Computed values

| formula | system | functional | remark | energy relative to the polar phase [meV per 5-atom cell] |
|---|---|---|---|---|
| an α-In2Se3-type monolayer of AlInSe3 (Se-Al-Se-In-Se from the bottom) | the polar form is the one with its fourfold metal below, in a form that is polar, but stacked as AbBaC, on its own relaxed lattice | r2SCAN+rVV10 | not checked against measurements | -3.58 |
| an α-In2Se3-type monolayer of AlGaSeTe2 (Te-Al-Se-Ga-Te from the bottom) | the polar form is the one with its fourfold metal below, in a form with both metals fourfold, on its own relaxed lattice | DFT-r2SCAN | not checked against measurements; the gap closes away from the polar form, so it's sensitive to the k-mesh; the polar form is unstable | -214.84 |